{"formula": "reaction Rh(acac)(cod)* + O* → Rh(CH3C(O)CHC(CH2)O)(cod)* + OH* on Rh(111) precovered with 7.6 O per nm²", "case": "1.57 nm² cell, acac: acetylacetonate, cod: 1,5-cyclooctadiene", "xc": "rev-vdW-DF2", "remark": "this method missed its lab check on clean surfaces' barriers; the layer rearranges into a higher form than its reference, and a lower one may exist; the layer has a lower arrangement that the search missed; the search may have missed a lower arrangement of the layer", "activation energy relative to the separately adsorbed reactants [eV]": 1.34}
{"formula": "the reaction acac* + H2O* → Hacac* + OH* on Ir(100)", "case": "Hacac: acetylacetone (enol), acac: acetylacetonate", "xc": "RPBE//rev-vdW-DF2", "activation energy relative to the separately adsorbed reactants [eV]": 0.93}